According to rev-vdW-DF2, the reaction Mo(acac)* + O* → Mo* + CH3C(O)2CHC(CH3)O* on Mo(321) (acac: acetylacetonate) (remark: the barrier may be too low, as DFT didn't follow the whole path) has a Mo-O distance in the transition state (breaking bond) of 2.71 Å, a C-O distance in the transition state (forming bond) of 1.57 Å, a magnitude of the transition state's imaginary frequency (rigid slab) of 123 cm-1, a net Bader charge on the adsorbate in the transition state of -1.95 e and a zero-point correction to the forward barrier of 0.02 eV. According to rev-vdW-DF2, MoOBr* → MoBr* + O* on Si-terminated tetragonal MoSi<sub>2</sub>(112) with 12.1 O/nm² preadsorbed (slab area 1.24 × 10⁻¹⁴ cm² per cell) (remark: the layer has a lower arrangement that the search missed; the barrier may be too high, as the path starts above the reactants' lowest state; the surface itself rearranges; the layer rearranges into a higher form than its reference, and a lower one may exist; may include a further rebuilding of the surface) has a Mo-O distance in the transition state (breaking bond) of 2.72 Å, a magnitude of the transition state's imaginary frequency (rigid slab) of 69 cm-1, a net Bader charge on the adsorbate in the transition state of -1.25 e and a zero-point correction to the forward barrier of -0.03 eV.